Computed values

1. CH3CH2CHCH2 adsorbed on Mo(110): detailed balance with unit sticking on optB88-vdW//rev-vdW-DF2 (remark: the same calculation in rev-vdW-DF2 missed its lab check on binding energies) log10(k_des/s⁻¹) at 200 °C -1.1, log10(k_des/s⁻¹) at 300 °C 2.3, log10(k_des/s⁻¹) at 400 °C 4.6
2. CH4 adsorbed on Mo/Si-terminated tetragonal MoSi2(110): detailed balance with unit sticking on r2SCAN+rVV10//rev-vdW-DF2 (remark: the same calculation in rev-vdW-DF2 missed its lab check on binding energies) log10(k_des/s⁻¹) at 200 °C 11.0, log10(k_des/s⁻¹) at 300 °C 11.3, log10(k_des/s⁻¹) at 400 °C 11.5